HSE06 ΔSCF on r²SCAN geometries gives a Zn atom (neighbours O at 1.84, 1.91 and 1.99 Å; nearest metal Ga at 2.73 Å; 2.75 Å from the defect) at an O vacancy (charge +2; the missing O was bonded to 2 Ga and 1 Zn; nearest metals Zn at 2.8 Å, Ga at 3.0 Å, Ga at 3.1 Å, Ga at 3.1 Å and Zn at 3.1 Å) in reduced-density amorphous InGaZnO4 (ρ = 5.24 g cm⁻³) (remark: not checked against measurements; a learned potential made the glass; includes a lasting rearrangement of the glass; without the cell's charged background, about 0.2 eV higher per unit of positive charge) a Zn 2p core-level shift (CLS) from the mean Zn binding energy in the pristine film of 1.24 eV.